Calculated properties

Ga on Al's site near the interface of amorphous Al2O3 on amorphous InGaZn4O7, 0.1 Å into the amorphous InGaZn4O7 from interface 1, at a site bonded to 5 O by DFT-HSE06 (remark: one site in one model; shallow levels aren't counted) => thermodynamically stable charge state for all Fermi levels in the gap of amorphous InGaZn4O7 0.00 e
oxygen vacancy (V_O) close to the interface between amorphous HfO2 and amorphous InGaZn4O7, 0.6 Å from interface 1 on the amorphous InGaZn4O7 side by HISS (remark: one site in one model; shallow levels aren't counted; a nearby site is lower; a lower state of another sort isn't counted; includes a wider rearrangement of the stack; a lower structure may be missing) => thermodynamically stable charge state for all Fermi levels in the gap of amorphous InGaZn4O7 2 e